PBE gives the (001) face of monoclinic Ca2VN3 [C2/c] (11.5 Å film) an EA of 2.91 eV.
HSE06@PBE gives a freestanding sheet of In2GaSe2S an EA of 3.90 eV.
PBE gives the (11-20) surface of CuPt-ordered Ga2PAs [R3m] (9.8 Å film) an EA of 4.18 eV.
PBEsol gives the (001) surface of rock-salt LiBr [Fm-3m] (8.3 Å film) an EA of 1.69 eV.
LDA predicts that a freestanding sheet of monoclinic Hf2ZrS6 [C2/m] (1 layer) has an EA of 5.54 eV.
LDA gives a freestanding sheet of Bi5Sb3S6Se6 (remark: doubtful) an EA of 4.97 eV.
TPSS gives the (001) face of orthorhombic TiO2 [Pnma] (13.5 Å film) an EA of 3.81 eV. As measured, TiO2 (rutile, P42/mnm) has an electron affinity of 4 eV (single crystal, derived from Au barrier height, assuming effective mass 9 m0, Au Schottky barrier).
HSE06 predicts that the (110) face of zincblende AlN (13.9 Å film) has an EA of 2.38 eV. In experiments on AlN (P63mc), the electron affinity is 1.9 eV.
r2SCAN+D3(BJ) predicts that a sheet of Hf3S5Se [Cm] (2 layers) has an EA of 5.06 eV.
PBEsol gives the (11-20) face of rhombohedral Cs2O [R-3m] (10.6 Å film) an EA of 1.54 eV. Experimentally, Cs2O (R-3m) has an electron affinity of 0.6 eV (n-type).
r2SCAN+D3(BJ) predicts that a freestanding sheet of rhombohedral GaGeTe [R-3m] (2 layers) has an EA of 4.05 eV.
LDA gives the (001) face of tetragonal LiBeAs [P4/nmm] (6.1 Å film) an EA of 2.27 eV.
r2SCAN gives the (11-20) surface of w-BN [P63mc] (7.6 Å film) an EA of 2.33 eV. Experiment gives BN (cubic, F-43m) an electron affinity of -0.3 eV.
r2SCAN gives the (11-20) face of hexagonal SrAgAs [P63/mmc] (6.7 Å film) an EA of 3.93 eV.
PBE+D3(BJ) predicts that a freestanding sheet of rhombohedral AgBiAsCl [R3m] (1 layer) (remark: doubtful) has an EA of 3.58 eV.
HSE03 gives a sheet of TeI an EA of 4.51 eV.
TPSS gives the (100) surface of GeSiO4 [Cmmm] (15.3 Å film) an EA of 4.87 eV.
HSE06@PBE gives a freestanding sheet of CaBiS2F an EA of 4.02 eV.
PBEsol gives the (0001) surface of hexagonal Na3P [P63/mmc] (17.5 Å film) an EA of 2.19 eV.
LDA gives a sheet of SnPt3S2Se6 (remark: doubtful) an EA of 4.92 eV.
PBE0@PBE predicts that the (100) surface of Si3GeSn2 [I-4m2] (6.2 Å film, hydrogen-capped) has an EA of 2.96 eV.
r2SCAN+D3(BJ)-ATM predicts that a freestanding sheet of rhombohedral Be2PI [R3m] (2 layers) (remark: doubtful) has an EA of 4.50 eV.
HSEsol predicts that the (010) face of monoclinic TiSiN2O [Cc] (11.6 Å film) has an EA of 2.94 eV.
PBEsol predicts that the (001) face of arsenopyrite FeAsS (5.3 Å film) (remark: doubtful) has an EA of 4.90 eV.